DFT results

According to DFT-HSE06, C₂La₂Te (C2/c) has a computed VBM–CBM gap of 0.00 eV. According to DFT-HSE06, AgZnGaTe₃ (silver zinc gallium telluride) (C222₁) has a computed VBM–CBM gap of 1.37 eV. According to DD-r²SCANH with spin-orbit coupling, CdGaSbS (R3m) has a computed VBM–CBM gap of 0.80 eV. According to an optimally tuned hybrid with spin-orbit coupling, AsLuO₄ (I4₁/amd) has a computed VBM–CBM gap of 7.32 eV.